DFT results

crystal & space group & method & shear modulus [GPa] & Young's modulus E [GPa] \\
\hline
TaVC & P2/m & r2SCAN & 137 & 347 \\
lithium tungsten oxide (Li$_{7}$W$_{5}$O$_{16}$) & Cm, No. 8 & r2SCAN & 62 & 159 \\
Sc2C & P-3m1 & r2SCAN & 35 & 91 \\
bismuth manganese oxide (BiMn$_{2}$O$_{6}$) & P$\bar{3}$1m, No. 162 & r2SCAN+rVV10 & 90 & 229 \\
intermetallic Mg$_{3}$Ga & Pm$\bar{3}$m, No. 221 & r2SCAN & 26 & 66 \\
Ge4Te3S & R3m & r2SCAN+rVV10 & 24 & 60 \\
magnesium cadmium selenide (Mg$_{2}$CdSe$_{3}$) & Cc, No. 9 & r2SCAN+rVV10 & 16 & 44 \\
Mn$_{2}$GaC MAX phase & P6$_{3}$/mmc, No. 194 & r2SCAN+rVV10 & 101 & 254 \\